* Al7Cu16Zr6 (Fm-3m, no. 225): r2SCAN D(EF) 0.39 per eV per atom
* Co5GeLa12 (Immm, no. 71): r2SCAN D(EF) 0.66 per eV per atom
* Co2Hf3Sc (Pmc21, no. 26): r2SCAN D(EF) 0.78 per eV per atom
* BaInZn2 (R3m, no. 160): r2SCAN D(EF) 0.67 per eV per atom
* GaZr3 (I4/mmm, no. 139): r2SCAN D(EF) 0.83 per eV per atom
* AlLa2Ni2Zn3 (Cm, no. 8): r2SCAN D(EF) 0.36 per eV per atom
* PdSeSn (P213, no. 198): r2SCAN D(EF) 0.12 per eV per atom
* Ni6Pr3Si2 (Im-3m, no. 229): r2SCAN D(EF) 0.42 per eV per atom